First-principles data

Crystal; Symmetry; Functional; Result
Sr2FeVO6; P4/mmm; r2SCAN+U; "first-neighbor distance r(V–O) 1.81 Å; first-neighbor distance r(Fe–O) 1.93 Å; first-neighbor distance r(Sr–O) 2.68 Å"
EuZrS3; Pnma; r²SCAN; "first-neighbor distance r(Zr–S) 2.54 Å; first-neighbor distance r(Eu–S) 2.89 Å"
KTl2RuBr8; P2/m; r2SCAN+rVV10; "first-neighbor distance r(Ru–Br) 2.47 Å; first-neighbor distance r(Tl–Br) 2.93 Å; first-neighbor distance r(K–Br) 3.24 Å"
CsLiRuCl6; P312; r2SCAN+rVV10; "first-neighbor distance r(Ru–Cl) 2.34 Å; first-neighbor distance r(Li–Cl) 2.50 Å; first-neighbor distance r(Cs–Cl) 3.41 Å"
Ba2Au7Bi; P-4m2; r²SCAN; "Au–Au nearest-neighbor distance 2.66 Å; first-neighbor distance r(Au–Bi) 2.92 Å; first-neighbor distance r(Ba–Au) 3.43 Å"
Ba2Ga2Ge2P; C2/m; r²SCAN; "first-neighbor distance r(Ga–P) 2.44 Å; Ge–Ge nearest-neighbor distance 2.57 Å; first-neighbor distance r(Ba–P) 3.23 Å"
Y2CuSb; Amm2; r²SCAN; "first-neighbor distance r(Cu–Sb) 2.73 Å; first-neighbor distance r(Y–Cu) 2.96 Å"
CsPuO2; R-3m; r²SCAN; "first-neighbor distance r(Pu–O) 2.40 Å; first-neighbor distance r(Cs–O) 3.12 Å"
KPbMn2Br8; P-3; r2SCAN+U+rVV10; "first-neighbor distance r(Mn–Br) 2.43 Å; first-neighbor distance r(Pb–Br) 2.89 Å; first-neighbor distance r(K–Br) 3.83 Å"
PtCuAuIn; I-4m2; r²SCAN; "first-neighbor distance r(Cu–Au) 2.83 Å; first-neighbor distance r(Pt–Cu) 2.83 Å; first-neighbor distance r(Pt–In) 2.83 Å"
Sr3HgBr8; R-3m; r2SCAN+rVV10; "first-neighbor distance r(Hg–Br) 2.86 Å; first-neighbor distance r(Sr–Br) 3.00 Å"
BaCaAg; I4mm; r²SCAN; "first-neighbor distance r(Ca–Ag) 3.19 Å; first-neighbor distance r(Ba–Ag) 3.53 Å"
LaPd2Sb2; I4/mmm; r²SCAN; "first-neighbor distance r(Pd–Sb) 2.65 Å; first-neighbor distance r(La–Sb) 3.52 Å"
SrYMg30O32; P4/mmm; r²SCAN; "first-neighbor distance r(Mg–O) 1.97 Å; first-neighbor distance r(Y–O) 2.20 Å; first-neighbor distance r(Sr–O) 2.32 Å"
MgTaRh2; Fm-3m; r²SCAN; "first-neighbor distance r(Mg–Rh) 2.70 Å; first-neighbor distance r(Ta–Rh) 2.70 Å"
Y3Ir4P4; Immm; r²SCAN; "first-neighbor distance r(Ir–P) 2.29 Å; first-neighbor distance r(Y–Ir) 3.00 Å; first-neighbor distance r(Y–P) 3.02 Å"
Ti3PdN; Imma; r²SCAN; "first-neighbor distance r(Ti–N) 2.06 Å; first-neighbor distance r(Ti–Pd) 2.57 Å"
Sr2Ca3As3; P63/mcm; r2SCAN+rVV10; "first-neighbor distance r(Ca–As) 2.93 Å; first-neighbor distance r(Sr–As) 3.21 Å"
NH4KI2; I41/amd; r²SCAN; "first-neighbor distance r(N–H) 1.02 Å; first-neighbor distance r(H–I) 2.80 Å; first-neighbor distance r(K–I) 3.58 Å"
Y5AuZn2; I4/mcm; r²SCAN; "Zn–Zn nearest-neighbor distance 2.48 Å; first-neighbor distance r(Y–Zn) 2.91 Å; first-neighbor distance r(Y–Au) 3.11 Å"
PdGaSb; F-43m; r²SCAN; "first-neighbor distance r(Pd–Ga) 2.71 Å; first-neighbor distance r(Pd–Sb) 2.71 Å"
PaNiAs; P-6m2; r²SCAN; "first-neighbor distance r(Ni–As) 2.30 Å; first-neighbor distance r(Pa–As) 3.02 Å"
Pd8BiP2; C2/m; r²SCAN; "first-neighbor distance r(Pd–P) 2.34 Å; first-neighbor distance r(Pd–Bi) 2.77 Å"
C30H22Cl6N6Pd; P-1; r2SCAN+rVV10; "first-neighbor distance r(C–H) 1.08 Å; first-neighbor distance r(C–N) 1.33 Å; C–C nearest-neighbor distance 1.38 Å; first-neighbor distance r(C–Cl) 1.77 Å; first-neighbor distance r(Pd–N) 2.01 Å"
Ra3SrTe4; Cmmm; r2SCAN+rVV10; "first-neighbor distance r(Sr–Te) 3.44 Å; first-neighbor distance r(Ra–Te) 3.54 Å"
KCuAu2S2; C2/m; r2SCAN+rVV10; "first-neighbor distance r(Cu–S) 2.17 Å; first-neighbor distance r(Au–S) 2.35 Å; first-neighbor distance r(K–S) 3.25 Å"
CeAuGe; P6_3mc; r²SCAN; "first-neighbor distance r(Au–Ge) 2.60 Å; first-neighbor distance r(Ce–Ge) 3.16 Å"
Cs3LiIrO4; C2/c; r²SCAN; "first-neighbor distance r(Ir–O) 1.91 Å; first-neighbor distance r(Li–O) 1.97 Å; first-neighbor distance r(Cs–O) 2.98 Å"
CeAm2O6; P-3m1; r²SCAN; "first-neighbor distance r(Am–O) 2.32 Å; first-neighbor distance r(Ce–O) 2.34 Å"
ZrNi15Sn4; P4/mmm; r²SCAN; "first-neighbor distance r(Ni–Sn) 2.60 Å; first-neighbor distance r(Zr–Ni) 2.62 Å"
Sr3Ni2Rh7; R-3m; r²SCAN; "first-neighbor distance r(Ni–Rh) 2.50 Å; Rh–Rh nearest-neighbor distance 2.67 Å; first-neighbor distance r(Sr–Ni) 3.10 Å; first-neighbor distance r(Sr–Rh) 3.12 Å"
Sc(NH3)2Cl3; P-1; r2SCAN+rVV10; "first-neighbor distance r(N–H) 1.02 Å; first-neighbor distance r(Sc–N) 2.24 Å; first-neighbor distance r(Sc–Cl) 2.38 Å; first-neighbor distance r(H–Cl) 2.40 Å"